DFT results

In$_3$Te$_2$S$_2$ (C2/m) by r²SCAN → ΔE$_f$ -0.51 eV atom⁻¹
LiMnBi (P4/nmm) by GGA-PBEsol (remark: not the ground state) → ΔE$_f$ 0.14 eV atom⁻¹
CrB-type YGe by optB88-vdW → ΔE$_f$ -0.94 eV atom⁻¹
IrTl$_2$AsO$_8$ (Cmmm) by SCAN+rVV10 → ΔE$_f$ -0.91 eV atom⁻¹
IrNi$_3$Si$_2$ (P$\bar{6}$m2) by PET-OMat-S (machine-learned potential) → ΔE$_f$ -0.44 eV atom⁻¹
NaCaYF6 (P3) by RPA@r2SCAN → ΔE$_f$ -4.04 eV atom⁻¹
Ga$_3$AlN$_3$P (Ima2) by r²SCAN → ΔE$_f$ -0.58 eV atom⁻¹
InGa$_2$Al$_2$P$_5$ (C222$_1$) by SevenNet-0 (machine-learned potential) → ΔE$_f$ -0.47 eV atom⁻¹